Computed values

Calculations on CuSnO2 (P4mm) (+3% biaxial strain in the (001) plane) with rev-vdW-DF2 yield a DOS near E_F (about ±0.2 eV) of 0.537 states/eV per atom, an avg. Fermi velocity v_F of 2.878 10⁵ m/s, a strain energy per atom of 16.34 meV per atom and a mean in-plane stress (negative in compression) of 5.175 GPa.